Crystal  Space group  Method  Remark  Mixing energy relative to RbAsF4 and RbAsCl4 in the C2 structure [meV per atom]
RbAsCl2F2  C2  WC  doubtful: it includes the strain energy of another functional's geometry  1.210